β-Si3N4(0001) with 6.0 NH2 and 6.0 NH per nm², surface N atom (bonded to H and Si, and to Hf of the adsorbate; accepting an H bond from N; 0.1 Å above the adsorbate-free surface's top heavy atom) beside the adsorbed product of the step N-H* + Hf(NEt2)4 → N-Hf(NEt2)3* + HNEt2, coverage 0.67 per nm² | PBEsol ΔSCF on r2SCAN+rVV10 geometries (remark: its lab check passed, but had no case like this; the product may have lower forms) | N 1s binding energy (referenced to the vacuum level of the adsorbate-free surface, calibrated to one measured line): 400.50 eV | N 1s CLS relative to the substrate component: -0.05 eV
clean (100)-oriented TiN surface, N atom (in N2; bonded to N) of reacted N2O (split into N2 (on Ti) and O (on Ti)), areal coverage of 0.86 per square nanometer | r2SCAN ΔSCF on r2SCAN+rVV10 geometries (remark: its lab check passed, but had no case like this; other products may be lower) | nitrogen 1s electron binding energy below the Fermi level after calibration against a single experimental peak: 399.80 eV | N 1s CLS relative to the substrate component: 2.58 eV | N 1s core-level shift excluding final-state screening, relative to the same line of the substrate: 2.84 eV | final-state (screening) contribution to the N 1s binding energy shift from the substrate line: -0.26 eV
a-SiO2 functionalized with OH at 4.1 groups/nm², N atom (in a molecule with no bond to the surface; bonded to 2 C; accepting an H bond from O) of intact adsorbed pyridine, areal coverage of 0.69 per square nanometer | HSE06 ΔSCF on r2SCAN+rVV10 geometries (remark: its lab check passed, but had no case like this; one small patch, and a learned potential made the glass; the surface is metastable, as it has a lower form) | N 1s binding energy (referenced to the vacuum level of the adsorbate-free surface, calibrated to one measured line): 405.02 eV
bare NiAl(110), N atom (bonded to 2 C and Hf; one of 2 alike) of intact adsorbed HfCp(NMe2)3, coverage 1.08 per nm² | r2SCAN ΔSCF on r2SCAN+rVV10 geometries (remark: its lab check passed, but had no case like this; the hole is probably overscreened in this small cell; a charge-transfer final state, so the main line may lie higher) | nitrogen 1s electron binding energy below the Fermi level after calibration against a single experimental peak: 399.11 eV